Computed values

Calculations on Zn2LaGe2 [No. 12] with PBEsol yield a room-temperature resistivity of 28.6 μΩ-cm. With optB88-vdW, we obtain for In2GaBi3 [Cm] an average volume per atom of 30.4 Å^3/atom. With WC, we obtain for Y4SeS5 [No. 8] a computed VBM–CBM gap of 1.39 eV. With LDA, we obtain for Mg4STe3 [No. 25] a one-third of the trace of the high-frequency dielectric tensor of 5.409 and a directionally averaged long-wavelength refractive index of 2.326. Calculations on Sn3As2P [C2/m] with rVV10 yield a formation energy of -0.02 eV atom⁻¹. Calculations on HgK2GeSe4 [No. 121] with r2SCAN+SOC yield an average volume per atom of 28.0 Å^3/atom. With LDA, we obtain for AuCuIn2 [No. 38] (remark: doubtful: it includes the strain energy of another functional's geometry) a formation energy of -0.04 eV atom⁻¹. Calculations on Ga2InB2Sb5 [No. 160] with PBEsol yield an average volume per atom of 25.1 Å^3/atom.